DFT results

Calculations on Mo2W5V in I4/mmm with DFT-r2SCAN yield a ΔH_f of 0.0 eV atom⁻¹.
With DFT-r2SCAN, we obtain for Pt4NiCo3 in I4/mmm an intraband plasma frequency of 6.13 eV, a r.m.s. Fermi speed of 5.01 ×10⁵ m/s, a ρ_0 × λ of 8.35 ×10⁻¹⁶ Ω m², a plasma frequency along the direction where it is lowest of 5.39 eV, a max. plasma freq. of 6.47 eV and a ρλ product along the best axis of 7.46 ×10⁻¹⁶ Ω m².
Calculations on SrMnOSe in P21/m with DFT-r2SCAN yield a stiffness matrix element C46 of 1.5 GPa.
Calculations on neptunium-237 Mössbauer spectra of NpO3 in I4/mcm with DFT-r2SCAN yield an isomeric shift of Np referred to NpAl2 of -55 mm/s.
With DFT-r2SCAN, we obtain for Ir2NbTa5 in P-4m2 an interband ε_2 at 3 eV of 19 and an interband ε_2 at 5 eV of 9.0.
With r2SCAN+U+rVV10, we obtain for VScO2Br2 in Pmm2 a Br 4p orbital occupancy per atom of 5.4 and a mean energy of the filled bromine 4p states measured from the valence band edge of -2.38 eV.
With DFT-r2SCAN, we obtain for TiHf3C4 in Pm-3m a 400–700 nm absorption cross section per volume of a sphere in water in the small-particle limit of 15 μm²/μm³ and a 700–1350 nm absorption cross section per volume of a sphere in water in the small-particle limit of 6.5 μm²/μm³.
With DFT-r2SCAN, we obtain for ZrPbCs2O4 in Pmmn a calculated smallest direct gap including spin–orbit coupling (SOC) of 3.37 eV.